{"compound": "BaLu2S4", "space_group": "Pnma", "system": "(100) surface", "method": "r²SCAN+rVV10", "specific surface energy [J/m²]": 0.84}
{"compound": "Ba9O19Si4Sr2", "space_group": "#107", "method": "r²SCAN", "density [g/cm^3]": 4.78, "cohesive energy of the solid [eV/atom]": 5.88}
{"compound": "RuTeS", "space_group": "P21/c", "method": "r²SCAN", "r2SCAN electronic dielectric constant": 16.47}
{"compound": "O20SiV7", "space_group": "#2", "method": "r²SCAN+U", "cell volume per atom [Å³ per atom]": 13.8}